Simulation summary

At the HSE06 level, a pair made of a B-site vacancy and C incorporated on the N sublattice in zinc-blende boron nitride (charge -1, spin 1/2, about Cs symmetry, nucleus: C with 3 B at 1.56 Å, part of the defect, 2.75 Å from the atom with the most spin) shows an A(¹³C) principal value (smallest in magnitude) of 5.08 MHz, a ¹³C hyperfine tensor eigenvalue with the second-largest absolute value of 8.27 MHz, a largest-magnitude principal value of the ¹³C hyperfine tensor of -11.0 MHz and a core-polarization contribution to the ¹³C isotropic hyperfine coupling constant of 1.68 MHz.
According to HSE06, a substitutional Rh dopant in diamond (carbon) (charge 0, spin 1/2, about C3v symmetry, nucleus: C with 4 C at 1.52 to 1.55 Å, 5.44 Å from the atom with the most spin, mean of 3 alike) has an A(¹³C) principal value (smallest in magnitude) of 9.78 MHz, a ¹³C hyperfine tensor eigenvalue with the second-largest absolute value of 9.92 MHz, a largest-magnitude principal value of the ¹³C hyperfine tensor of 13.2 MHz and a core-polarization contribution to the ¹³C isotropic hyperfine coupling constant of -0.86 MHz.
At the HSE06 level, a pair made of a Si-on-C antisite and Ga incorporated on the Si sublattice in 4H-carborundum (4H polytype, charge 0, spin 1/2, on the hexagonal site of Si and the quasi-cubic site of C, about Cs symmetry, nucleus: C with 3 Si at 1.85 to 1.86 Å and 1 Ga at 1.95 Å, 3.28 Å from the atom with the most spin) shows an A(¹³C) principal value (smallest in magnitude) of 1.34 MHz, a ¹³C hyperfine tensor eigenvalue with the second-largest absolute value of 1.65 MHz, a largest-magnitude principal value of the ¹³C hyperfine tensor of 15.4 MHz and a core-polarization contribution to the ¹³C isotropic hyperfine coupling constant of -4.60 MHz.
According to HSE06, a pair made of W incorporated on the Hf sublattice and C incorporated on the O sublattice in monoclinic hafnium dioxide [P21/c, #14] (charge -2, spin 1, on the O site with 4 Hf at a mean 2.20 Å, about C1 symmetry, nucleus: C with 1 W at 2.04 Å and 3 Hf at 2.10 to 2.17 Å, part of the defect, 2.04 Å from the atom with the most spin) has an A(¹³C) principal value (smallest in magnitude) of -9.31 MHz, a ¹³C hyperfine tensor eigenvalue with the second-largest absolute value of -10.3 MHz, a largest-magnitude principal value of the ¹³C hyperfine tensor of -14.9 MHz and a core-polarization contribution to the ¹³C isotropic hyperfine coupling constant of -1.85 MHz.
According to HSE06, C on N's site next to Ti on Al's site in wurtzite AlN [P63mc] (charge -1, spin 1/2, about Cs symmetry, nucleus: C with 3 Al at 1.89 to 1.92 Å and 1 Ti at 1.93 Å, part of the defect, 1.93 Å from the atom with the most spin) has an A(¹³C) principal value (smallest in magnitude) of -9.31 MHz, a ¹³C hyperfine tensor eigenvalue with the second-largest absolute value of -13.1 MHz, a largest-magnitude principal value of the ¹³C hyperfine tensor of -13.5 MHz and a core-polarization contribution to the ¹³C isotropic hyperfine coupling constant of 3.57 MHz.
According to HSE06, C on Ge's site next to a vacancy of Ge in diamond-cubic Ge [Fd-3m] (at the measured lattice, charge -3, spin 1/2, about Cs symmetry, nucleus: C with 3 Ge at 1.99 to 2.00 Å, part of the defect and with the most spin) has an A(¹³C) principal value (smallest in magnitude) of 44.7 MHz, a ¹³C hyperfine tensor eigenvalue with the second-largest absolute value of 44.9 MHz, a largest-magnitude principal value of the ¹³C hyperfine tensor of 203 MHz and a core-polarization contribution to the ¹³C isotropic hyperfine coupling constant of -64.6 MHz.